| crystal | space group | method | mean atomic volume [Å³/atom] |
|---|---|---|---|
| RuNaO₃ | R3̄c, #167 | HSE | 10.7 |